Computed values

* LuRu2Ga2B (P4/mmm, no. 123): WC average DOS within approximately ±0.2 eV of the Fermi level 0.305 states/eV per atom
* LaRu2Si2B (P4/mmm): optB88-vdW average DOS within approximately ±0.2 eV of the Fermi level 0.455 states/eV per atom
* Pb2HgSnTe4 (P4mm, no. 99): DFT-r2SCAN average DOS within approximately ±0.2 eV of the Fermi level 0.270 states/eV per atom
* MAX-phase Ti2AlN, (0001) in-plane biaxial strain of -1%: DFT-HSE06 average DOS within approximately ±0.2 eV of the Fermi level 0.344 states/eV per atom, energy relative to the unstrained structure 3.013 meV per atom, mean biaxial stress (tension positive) -3.854 GPa
* PbSi3 (P-4m2, no. 115): SCAN average DOS within approximately ±0.2 eV of the Fermi level 0.042 states/eV per atom
* Hf4AgC2S (P-6m2, no. 187): optB88-vdW average DOS within approximately ±0.2 eV of the Fermi level 0.517 states/eV per atom
* Ba2YS3 (P-3m1, no. 164): DFT-PBEsol average DOS within approximately ±0.2 eV of the Fermi level 0.285 states/eV per atom, Voigt–Reuss–Hill shear modulus 35.16 GPa, Young's modulus (Voigt–Reuss–Hill average) 88.66 GPa, elastic modulus C11 100.6 GPa, elastic modulus C12 30.95 GPa, elastic modulus C13 47.50 GPa
* Ti2MoNi (Fm-3m, no. 225), keeping the Ti2MoAl lattice: DFT-HSE06 average DOS within approximately ±0.2 eV of the Fermi level 0.344 states/eV per atom, maximum site-projected spin moment 0.005 μB
* Lu3RhNi2 (P4/mmm, no. 123), keeping the Sc3RhNi2 lattice: DFT-HSE06 average DOS within approximately ±0.2 eV of the Fermi level 0.404 states/eV per atom
* YNiCuZn (R3m, no. 160): DFT (LDA) average DOS within approximately ±0.2 eV of the Fermi level 0.553 states/eV per atom, mean magnitude of the group velocity on the Fermi surface 5.181 10⁵ m/s
* IrPt5Ni3 (P31m, no. 157): DFT-HSE06 average DOS within approximately ±0.2 eV of the Fermi level 0.298 states/eV per atom, near-EF spin polarization -6.53 %, maximum site-projected spin moment 1.406 μB
* Al4AsS3 (I4/mmm, no. 139): DFT (LDA) average DOS within approximately ±0.2 eV of the Fermi level 0.325 states/eV per atom